Computed values

| Formula | Space group | Case | Theory | E_form [eV/atom] |
|---|---|---|---|---|
| hexagonal Ag5 Sb1 | P-62c, no. 190 | no spin | r2SCAN+rVV10 | 0.1 |
| monoclinic B3 H1 O5 | P2₁, no. 4 | - | r²SCAN | -2.3 |
| monoclinic Bi1 Cd2 Cl7 | P2₁, no. 4 | - | HSE06+D3 | -1.2 |
| monoclinic Cu2 Mo1 O6 | C2, no. 5 | - | r²SCAN | -1.2 |
| B2 PdBe | Pm-3m, no. 221 | - | PBEsol | -0.6 |
| triclinic La4 Ni1 Sb5 | P1, no. 1 | - | r2SCAN+rVV10 | -1.0 |
| rhombohedral Al2 C3 Mn2 | R-3m, no. 166 | - | PBEsol | 0.1 |
| hexagonal Al3 N4 Y1 | P6₃mc, no. 186 | - | r²SCAN | -1.5 |
| monoclinic O6 Sc1 Si2 | P2/c, no. 13 | - | r²SCAN | -3.0 |
| Au5SbS4 | P1 | - | r2SCAN+rVV10 | -0.1 |
| Rb7Cu6O13 | Cmcm | - | r2SCAN+U | -1.1 |
| monoclinic Cu2 Sn1 Ta1 Te5 | P2₁/m, no. 11 | - | r2SCAN+rVV10 | -0.2 |
| Gd2Ni2O5 | P21/m | - | r2SCAN+U | -2.5 |
| monoclinic Ag1 O5 Ru1 Ta1 | P2₁/c, no. 14 | - | r²SCAN | -1.8 |
| monoclinic As4 Si1 V4 | P2₁/m, no. 11 | - | r2SCAN+rVV10 | -0.6 |
| monoclinic sodium cuprate(III) (NaCuO₂) | C2/m, no. 12 | - | r2SCAN+U | -1.1 |
| tetragonal Ag1 F6 Zn2 | P4₂/mnm, no. 136 | - | r²SCAN | -2.1 |
| triclinic Ag1 Nb1 O5 Ti1 | P-1, no. 2 | - | r2SCAN+rVV10 | -2.6 |
| Ti4Mn | R-3c | - | r²SCAN | 0.0 |
| monoclinic Sb2 Sr1 Te4 | C2/m, no. 12 | - | r²SCAN | -0.6 |
| orthorhombic Co1 Fe2 Mn1 O10 V2 | Pmc2₁, no. 26 | - | r2SCAN+U | -2.0 |
| Zr2PtSb4 | P21/m | - | r2SCAN+rVV10 | -0.7 |
| rhombohedral Cr1 O3 Rh1 | R3c, no. 161 | - | r2SCAN+U | -1.7 |
| orthorhombic Ca1 Ga1 Sb2 | Pmc2₁, no. 26 | - | r²SCAN | -0.6 |
| hexagonal Co1 Ga2 Te6 V1 | P6₃/mmc, no. 194 | - | r2SCAN+rVV10 | -0.3 |
| trigonal Ge1 O6 Sn1 Zr1 | P321, no. 150 | - | r2SCAN+U+rVV10 | -2.6 |
| trigonal C21 In10 | P-3, no. 147 | no spin | r2SCAN+rVV10 | 0.0 |
| cubic As6 Co6 Mg4 Pd1 | Im-3m, no. 229 | - | r2SCAN+rVV10 | -0.3 |
| tetragonal Be1 O6 | I-42d, no. 122 | - | r²SCAN | -0.4 |
| Ca3NbO5 | P21/c | no spin | r²SCAN | -3.1 |
| tetragonal Br1 Cl1 F8 K2 Rb4 Se2 Zr2 | P4mm, no. 99 | - | r²SCAN | -2.9 |
| rhombohedral Ni1 O2 Zn1 | R-3m, no. 166 | - | r2SCAN+U | -1.4 |